First-principles data

Rb$_2$MnCl$_5$ (I4mm, tetragonal) by r²SCAN + spin-orbit coupling => μ$_{orb}$ of Mn (spins ∥ c) -0.007 μ_B, orbital moment per Mn atom (M ∥ a) 0.006 μ_B
ZrNb$_2$Co$_9$ (R-3m, rhombohedral) by r²SCAN + spin-orbit coupling => μ$_{orb}$ of Zr (spins ∥ c) -0.028 μ_B, μ$_{orb}$ of Nb (spins ∥ c) 0.009 μ_B, orbital moment per Zr atom (M ∥ a) -0.030 μ_B, orbital moment per Nb atom (M ∥ a) 0.008 μ_B
VPd$_{14}$Sn (P4/mmm, tetragonal) by r²SCAN + spin-orbit coupling => orbital moment per V atom (M ∥ a) 0.020 μ_B
CaFeRhC$_2$ (I-4m2, tetragonal) by r²SCAN + spin-orbit coupling => orbital moment μ$_L$ of Fe for spins parallel to [0.46 0 1] 0.006 μ_B
Fe2Rh (Cmmm) by r²SCAN + spin-orbit coupling => μ$_{orb}$ of Rh (spins ∥ c) 0.064 μ_B, orbital moment per Rh atom (M ∥ a) 0.061 μ_B
Mn2SnS4 (Cmmm) by r²SCAN + spin-orbit coupling => Mn orbital moment for magnetization along the b axis 0.006 μ_B, μ$_{orb}$ of Mn (spins ∥ c) 0.005 μ_B
CrPdP (P-62m, hexagonal) by r²SCAN + spin-orbit coupling => μ$_{orb}$ of Cr (spins ∥ c) -0.005 μ_B, orbital moment per Cr atom (M ∥ a) -0.013 μ_B, orbital moment per Pd atom (M ∥ a) 0.009 μ_B
ScVCu$_4$Zn$_2$ (P4/mmm, tetragonal) by r²SCAN + spin-orbit coupling => orbital moment per V atom (M ∥ a) -0.013 μ_B